Computed values

[DFT-LDA] rocksalt InN: density of electronic states g(E) within roughly 0.2 eV on either side of the Fermi level = 0.038 states/eV per atom
[r²SCAN] TaWN2 [P4/mmm]: density of electronic states g(E) within roughly 0.2 eV on either side of the Fermi level = 0.510 states/eV per atom
[r²SCAN] Zr3O [P6322], (10-10) plane strained biaxially by +1% (remark: doubtful: the average over energy may be far from the value at the Fermi level itself, and can even change the other way): density of electronic states g(E) within roughly 0.2 eV on either side of the Fermi level = 0.635 states/eV per atom
[DFT-LDA] Co2NiGe6 [P-3m1], under 6 GPa pressure: density of electronic states g(E) within roughly 0.2 eV on either side of the Fermi level = 0.272 states/eV per atom
[r²SCAN] CaIn2SiGe [I4mm]: density of electronic states g(E) within roughly 0.2 eV on either side of the Fermi level = 0.376 states/eV per atom
[vdW-DF] Mo2Pt [R32]: density of electronic states g(E) within roughly 0.2 eV on either side of the Fermi level = 0.920 states/eV per atom
[GGA-PBEsol] GdPt2Si2 [I4/mmm]: density of electronic states g(E) within roughly 0.2 eV on either side of the Fermi level = 0.651 states/eV per atom, spin polarisation near the Fermi level = -13.73 %, maximum local spin moment = 6.958 μ_B
[GGA-PBE] LaPdInO4 [I4mm] (remark: doubtful): density of electronic states g(E) within roughly 0.2 eV on either side of the Fermi level = 0.109 states/eV per atom